[r2SCAN+rVV10 on rescaled PBEsol geometries] cobalt metal (Co) (P6_3/mmc, #194), ledge along [1-210] characteristic of vicinal planes tilted towards (10-10) from the (10-11) face, monolayer-high step on the unreconstructed (30-32) vicinal surface, 12.5 Å wide terraces with closely spaced top two planes, PBEsol minimum-energy edge termination with 8-fold coordinated Co as its least coordinated atom (remark: this method missed its lab check; a single point with large forces left, so relaxing it would change the energy; depends on the convention for the terraces' area, here their perpendicular projection): ledge formation energy per edge repeat unit = 112 meV, step formation energy β per unit length = 45.4 meV/Å